Calculated properties

According to MACE-MPA-0 (machine-learned potential), B2 AlRu (Pm3̄m, no. 221) (-2.4% (001) biaxial strain) has a min. optical phonon freq. at Γ (imag. as negative) of 304.6 cm⁻¹. At the PET-OMat-S (machine-learned potential) level, TaNb2P3 (P2/m) shows a min. optical phonon freq. at Γ (imag. as negative) of -126.5 cm⁻¹.